At the DFT-r2SCAN level, Ba$_{2}$Pt$_{2}$Sn (C2/c) shows an Im ε$_{inter}$ at ħω = 0.5 eV of 30, an Im ε$_{inter}$ at ħω = 0.75 eV of 31, an Im ε$_{inter}$ at ħω = 1 eV of 23, an Im ε$_{inter}$ at ħω = 1.25 eV of 22, an Im ε$_{inter}$ at ħω = 1.5 eV of 20 and an Im ε$_{inter}$ at ħω = 2 eV of 16.
According to DFT-r2SCAN, Hf$_{2}$Ni$_{2}$Ga (Cmmm) has an Im ε$_{inter}$ at ħω = 3 eV of 16 and an Im ε$_{inter}$ at ħω = 5 eV of 11.